DFT results

Calculations on WMoS$_{2}$Se$_{2}$ (space group P$\bar{6}$m2, No. 187) (+3% biaxial strain in the (0001) plane, other dimensions held) with PBE+D3(BJ) yield a wavenumber of the lowest-lying optical phonon at the Brillouin zone centre (negative if imaginary) of 28.18 1/cm.

With SevenNet-0+D3(BJ) (machine-learned potential), we obtain for GaYN2 (space group P3m1) (remark: doubtful: it relaxed to a cell whose proportions differ from the given one's by over 8%) a wavenumber of the lowest-lying optical phonon at the Brillouin zone centre (negative if imaginary) of 121.1 1/cm.

With r²SCAN, we obtain for VC (space group P$\bar{6}$m2, No. 187) (+2% biaxial strain in the (0001) plane, other dimensions held) a wavenumber of the lowest-lying optical phonon at the Brillouin zone centre (negative if imaginary) of 408.0 1/cm.

Calculations on LiNi$_{3}$Cu$_{3}$Sn (space group Amm2, No. 38) with SevenNet-0 (machine-learned potential) yield a wavenumber of the lowest-lying optical phonon at the Brillouin zone centre (negative if imaginary) of 73.66 1/cm.

With revPBE, we obtain for CuAu-ordered Ga2PAs (space group P-4m2) a wavenumber of the lowest-lying optical phonon at the Brillouin zone centre (negative if imaginary) of 86.49 1/cm.

Calculations on cubic perovskite PbSnO$_{3}$ with GGA-PBEsol yield a wavenumber of the lowest-lying optical phonon at the Brillouin zone centre (negative if imaginary) of -114.4 1/cm.

With MACE-MPA-0 (machine-learned potential), we obtain for AlBAs2 (space group R3m) (on the lattice of AlBP2) a wavenumber of the lowest-lying optical phonon at the Brillouin zone centre (negative if imaginary) of 77.25 1/cm.

With GFN1-xTB (tight binding), we obtain for InGa$_{4}$AlP$_{6}$ (space group R3, No. 146) a wavenumber of the lowest-lying optical phonon at the Brillouin zone centre (negative if imaginary) of 66.18 1/cm.

With MACE-MPA-0 (machine-learned potential), we obtain for TaNiGe (space group P4/nmm, No. 129) a wavenumber of the lowest-lying optical phonon at the Brillouin zone centre (negative if imaginary) of 77.47 1/cm.

With SevenNet-l3i5 (machine-learned potential), we obtain for TiMo$_{2}$B$_{6}$ (space group R$\bar{3}$m, No. 166) a wavenumber of the lowest-lying optical phonon at the Brillouin zone centre (negative if imaginary) of 83.76 1/cm.

In the lab, LiTaO3 (R3c) shows an electronic permittivity of 4.5 (single crystal, in the basal plane, 300 K, infrared reflectivity fit), a refractive index of 2.176 (single crystal, n0) and a size of the birefringence of 0.002 (stoichiometric, negative sign). Calculations on LiTaO$_{3}$ (space group Pm$\bar{3}$m, No. 221) with GGA-PBEsol yield a wavenumber of the lowest-lying optical phonon at the Brillouin zone centre (negative if imaginary) of -222.0 1/cm, an average electronic part of the relative permittivity of 5.319, an orientationally averaged refractive index in the long-wavelength limit of 2.306 and a birefringence (n$_{e}$ − n$_{o}$) of 0.000.

With MACE-MPA-0 (machine-learned potential), we obtain for Al$_{8}$P$_{2}$Bi$_{3}$Sb$_{3}$ (space group P3m1, No. 156) a wavenumber of the lowest-lying optical phonon at the Brillouin zone centre (negative if imaginary) of 21.49 1/cm.

Calculations on ZnGeN$_{2}$ (space group P3m1, No. 156) (+2.25% biaxial strain in the (0001) plane) with PBE+D3(BJ) yield a wavenumber of the lowest-lying optical phonon at the Brillouin zone centre (negative if imaginary) of 126.7 1/cm.

With PET-OMAD-S (machine-learned potential), we obtain for Sn$_{2}$Si$_{4}$C$_{5}$Ge (space group Cm, No. 8) a wavenumber of the lowest-lying optical phonon at the Brillouin zone centre (negative if imaginary) of 104.9 1/cm.

Calculations on LiCa$_{3}$MgB$_{3}$N$_{6}$ (space group R$\bar{3}$m, No. 166) (+2.4% biaxial strain in the (0001) plane) with GGA-PBEsol yield a wavenumber of the lowest-lying optical phonon at the Brillouin zone centre (negative if imaginary) of 104.9 1/cm, an average electronic part of the relative permittivity of 4.556, an orientationally averaged refractive index in the long-wavelength limit of 2.135 and a birefringence (n$_{e}$ − n$_{o}$) of -0.035.

With GGA-PBE, we obtain for BaSrAl$_{8}$ (space group Cmmm, No. 65) (+1.6% uniaxial strain along [100], other dimensions held) a wavenumber of the lowest-lying optical phonon at the Brillouin zone centre (negative if imaginary) of 54.98 1/cm.

Calculations on BAlAsSb (space group Pmm2, No. 25) with MACE-MPA-0 (machine-learned potential) (remark: doubtful: it relaxed to a cell whose proportions differ from the given one's by over 8%) yield a wavenumber of the lowest-lying optical phonon at the Brillouin zone centre (negative if imaginary) of 85.14 1/cm.

With GGA-PBEsol, we obtain for CsMgBi (space group P4/nmm) a wavenumber of the lowest-lying optical phonon at the Brillouin zone centre (negative if imaginary) of 46.49 1/cm.

Calculations on rutile SnO$_{2}$ with SevenNet-0 (machine-learned potential) yield a wavenumber of the lowest-lying optical phonon at the Brillouin zone centre (negative if imaginary) of 109.4 1/cm.

With Stillinger-Weber (force field), we obtain for Cd2Hg6S5Se3 (space group P3m1) a wavenumber of the lowest-lying optical phonon at the Brillouin zone centre (negative if imaginary) of 20.65 1/cm.

With PET-OMat-S (machine-learned potential), we obtain for TaNbP$_{2}$ (space group P4/mmm, No. 123) a wavenumber of the lowest-lying optical phonon at the Brillouin zone centre (negative if imaginary) of -157.6 1/cm.

Calculations on CrSb (space group P6$_{3}$/mmc, No. 194) (on the lattice of TiSb) with GGA-PBE yield a wavenumber of the lowest-lying optical phonon at the Brillouin zone centre (negative if imaginary) of 112.2 1/cm.

Calculations on HfTaCSi (space group R3m, No. 160) with PET-OMat-S (machine-learned potential) yield a wavenumber of the lowest-lying optical phonon at the Brillouin zone centre (negative if imaginary) of 112.2 1/cm.

Calculations on PbS (space group P6$_{3}$mc, No. 186) with DFT-LDA yield a wavenumber of the lowest-lying optical phonon at the Brillouin zone centre (negative if imaginary) of 36.20 1/cm.